Computed values

Compound & Symmetry & Case & observed & Theory & Remark & Result \\
\hline
rhombohedral Fe2Ni2Tl & R-3m & - & - & r2SCAN & - & net magnetic moment μ 1.41 μ_B/atom \\
tetragonal Ru2ZnP & P4/mmm & - & - & r2SCAN & - & volumetric mass density 9.695 g cm⁻³; mean nearest-neighbor separation 2.506 Å; lattice parameter along the a axis 2.891 Å; c 6.117 Å; ⟨dNN⟩ (Zn site, 14-fold coordination) 2.782 Å \\
cubic KNa2As & Fm-3m & - & - & B3PW91 & - & calculated minimum direct band gap 1.820 eV \\
monoclinic AlGa3N3As & Cm & - & - & PBEsol & - & atomic volume 13.6 Å^3/atom \\
orthorhombic strontium orthogermanate & Ama2 & - & - & r²SCAN+D3(BJ) & - & direction-averaged optical dielectric constant 3.171; long-wavelength index of refraction (isotropic average) 1.781 \\
layered LiMoO2 & R-3m & - & - & r2SCAN & - & atomic volume 8.9 Å^3/atom \\
CdNiC2O6 & R-3 & - & - & TASK & - & net magnetic moment μ 0.20 μ_B/atom \\
orthorhombic Ga4NP2Bi & Pmm2 & - & - & rev-vdW-DF2 & - & ΔEf -0.09 eV per atom \\
trigonal GaPbO3 & P-31m & constrained to the AlPbO3 lattice & - & LAK & - & calculated energy band gap 0.67 eV \\
cubic VIrGe & F-43m & - & - & LDA & - & atomic volume 15.7 Å^3/atom \\
hexagonal hafnium disilicide & P6_222 & constrained to the VSi2 lattice & - & r2SCAN & - & lowest zone-center optical phonon frequency (negative if imaginary) 106.6 cm⁻¹ \\
monoclinic Sr2YAgSe4 & P2/m & at 8 GPa & - & evGW0@r²SCAN & - & calculated energy band gap 1.60 eV \\
corundum-type V2O3 & R-3c & -1.2% biaxial strain in the (10-10) plane & unstrained V2O3 (R-3c): ordered moment 1.2 μB (for V) & HSEsol & - & maximum site-projected spin moment 1.642 μ_B; E(ε) − E(0) 3.107 meV atom⁻¹; average in-plane normal stress (+ tensile, − compressive) -4.154 GPa \\
hexagonal Na2AgCuTe2 & P-6m2 & - & - & PBEsol & - & ΔEf -0.44 eV per atom \\
Ag3PS4 & P-43m & - & - & HSE06 & without LO-TO splitting & highest-frequency Γ mode without LO–TO splitting 503 cm⁻¹ \\
cubic LiScAuAl & F-43m & - & - & LDA & doubtful & direction-averaged optical dielectric constant 19.06; long-wavelength index of refraction (isotropic average) 4.366 \\
rhombohedral LaInTe2 & R3m & - & - & mBEEF & - & calculated minimum direct band gap 1.707 eV \\
RbCdSbBr3Cl3 & P1 & - & - & PBE0+SOC & - & calculated minimum direct band gap 4.404 eV \\
tetragonal Sn2PbSi & I-42d & uniaxial [110] strain of -1% & - & r²SCAN+SOC & - & D(E) averaged from about 0.2 eV below to about 0.2 eV above EF 0.052 states/eV per atom \\
trigonal CsCaSbBr6 & P312 & - & - & PBEsol & - & modulus of rigidity (Hill average) 3.72 GPa; E_VRH 10.03 GPa; C11 20.38 GPa; C12 12.27 GPa; C13 8.27 GPa \\
MoCo & P4/mmm & +2% biaxial strain in the (001) plane & - & PET-OMat-S (machine-learned potential) & - & lowest zone-center optical phonon frequency (negative if imaginary) 169.0 cm⁻¹ \\
tetragonal CaMg2Ga2 & I4/mmm & - & - & r2SCAN & - & volumetric mass density 3.363 g cm⁻³; mean nearest-neighbor separation 2.756 Å; lattice parameter along the a axis 4.366 Å; c 11.82 Å; average distance from the Ga site to its first coordination shell 2.442 Å \\
orthorhombic Ge5Si2C & Cmm2 & at 16 GPa & - & LDA & - & calculated energy band gap 0.00 eV \\
monoclinic vanadium pentasulfide & P2_1/m & - & - & PET-MAD-S 1.6+D3(BJ) (machine-learned potential) & without LO-TO splitting & highest-frequency Γ mode without LO–TO splitting 527 cm⁻¹ \\